Simulation summary

Compound	Symmetry	System	Method	Remark	Result
(GaxB1−x)2Se3 (x = 0.75)	Cc	chemically disordered alloy	DFT (r2SCAN)	-	avg. NN spacing (Ga–Se) 2.43 Å; avg. NN spacing (B–Se) 2.11 Å
BaZn2(PO4)2	P21/c	Mn on Zn's site, site 4e at 0.43 0.07 0.71	hybrid DFT (HSE06)	further charges may be stable	(2+/+) CTL above the VBM 0.13 eV; (2+/+) CTL below the CBM 5.98 eV; (+/0) CTL above the VBM 1.87 eV; (+/0) CTL below the CBM 4.24 eV
C14H20CuN4O12Zn	P-1	(10-2)-oriented surface, top layer half a layer of H4O2, then HO	r²SCAN+rVV10	-	displacement of surface hydrogen atoms away from the middle of the slab -0.08 Å; displacement of surface oxygen atoms away from the middle of the slab -0.06 Å
InGaZnO4	P2/m	Ga vacancy defect neighboring a Hf-for-In substitution (Vac_{Ga}–Hf_{In}), chemically ordered alloy	hybrid DFT (HSE06)	Hf_In–v_Ga can rearrange into a lower defect; v_Ga can rearrange into a lower defect	pair binding energy for Hf_{In}• + Vac_{Ga}′′′ -> (Hf_{In}–Vac_{Ga})′′ (energy released on pairing) 1.11 eV
Mg4CdS5	I-4m2	S self-interstitial (S_{i})	r²SCAN with HSE06 band edges	-	zero-phonon line (ZPL) for electron capture at q = +1 3.02 eV; structural relaxation energy after a defect of charge +1 captures an electron 0.46 eV; mean phonon energy Eph for capture of an electron by the +1 charge state 39 meV; HR factor S, lower limit (e⁻ capture, charge state +1) 11.7; classical ΔEb for nonradiative electron capture at charge +1 3.57 eV; Eem (radiative e⁻ capture, initial charge +1) 2.56 eV
Sr3MoO6	P21/c	(010) surface, ending in O over O and SrO	DFT (r2SCAN)	-	occupied surface-state energy relative to the VBM 0.89 eV; isotropic surface stress f (tensile positive) 0.4 N/m
Li2CN2	I4/mmm	S on N's site	r²SCAN with HSE06 band edges	-	number of unpaired electrons in the +1 charge state 0.00; number of unpaired electrons in the 0 charge state 1; number of unpaired electrons in the -1 charge state 0.00
RbLiHfS3	Cmcm, No. 63	lithium-on-rubidium antisite	r²SCAN with HSE06 band edges	-	luminescence band width at 300 K for capture of an electron by the defect with charge +1 0.59 eV
La2MgPd4Al3	P-4m2	(100)-oriented surface, top layer LaMgPd2Al, then LaPd2Al2	DFT (r2SCAN)	-	work function Φ 3.69 eV
(BixEu1−x)2Te3 (x = 0.9585)	R-3m	chemically disordered alloy	r²SCAN+rVV10	-	V/N 35.0 Å^3/atom
AgGaSeS	Cc	(11-1)-oriented surface, top layer Ag, then S, from the bulk band edges	DFT (r2SCAN)	-	E_vac − E_CBM 4.49 eV
wurtzite GaN	P63mc	Ga vacancy defect neighboring a Cd-for-Ga substitution (Vac_{Ga}–Cd_{Ga})	DFT (r2SCAN)	Cd_Ga–v_Ga(+2) can rearrange into a lower defect; the host may rearrange around Cd_Ga–v_Ga(+2); Cd_Ga–v_Ga(+1) can rearrange into a lower defect; the host may rearrange around Cd_Ga–v_Ga(+1); Cd_Ga–v_Ga can rearrange into a lower defect	(2+/+) CTL above the VBM -0.04 eV
antiperovskite Co3ZnC	-	(110)-oriented surface, top layer half a layer of Co, then CoZnC	DFT (r2SCAN)	-	displacement of surface cobalt atoms away from the middle of the slab -0.18 Å
Tm3Ir	Pnma	(010)-oriented surface, top layer Tm, then TmIr	DFT (r2SCAN)	-	specific surface energy 1.11 J/m²
gamma-brass Rh2Zn11	-	neutral Rh vacancy defect (Vac_{Rh}), rhodium-rich environment	DFT (r2SCAN)	-	formation energy before relaxation 2.17 eV; total magnetic moment change ΔM 0.0 Bohr magnetons
Sr7Zr(BO3)6	R-3	neutral B vacancy defect (Vac_{B}), boron-rich environment	DFT (r2SCAN)	-	E_form 8.49 eV